compound  symmetry  system  experiment  theory  remark  result
SbSe₂  C2/m, monoclinic  sheet, N = 2 layers  -  TASK  doubtful  electron affinity χ 3.3 eV
silicon dioxide (SiO₂)  C2/m, monoclinic  arsenic replacing silicon (As_Si) (site 1 of 3), substituted fraction x = 1/12  undoped SiO2 (phase not stated): band gap 9.0 eV (indirect)  r²SCAN+rVV10  -  theoretical widest gap in the density of states around EF 2.513 eV; theoretical HOMO-LUMO energy gap ΔEHL 1.536 eV
Y₅Zn₂Bi  I4/mcm, tetragonal  -  -  BEEF-vdW  -  density of states N(E) averaged over approximately EF ± 0.4 eV 0.994 states/eV per atom
Pt₃Ni₄(112̄0)  R3̄m, rhombohedral  6.6 Å thick film  -  GGA-PBEsol  -  density of states N(E) averaged over approximately EF ± 0.2 eV 1.774 states/eV per atom; spin polarisation near the Fermi level -50.24 %; maximum local spin moment 0.840 Bohr magnetons
CdZnSiGeAs₄  I4̄, tetragonal  -  -  HSE  -  volume 23 Å^3/atom
V₅Ru₆Si(010)  Cmmm, orthorhombic  6.3 Å thick film  -  N12  doubtful: it includes the strain energy of another functional's geometry  surface energy 2.8 J m-2
SrAu2SnS4  I222  (010) surface, 15.2 Å film  -  PET-OMat-S (machine-learned potential)  -  surface energy 0.3 J m-2
Zn₂SnSiN₄  I4̄, tetragonal  neutral tin vacancy defect (Vac_Sn), 40-atom supercell, referenced to the pure elements  -  optB86b-vdW  doubtful: it includes the strain energy of another functional's geometry  formation energy 7.0 eV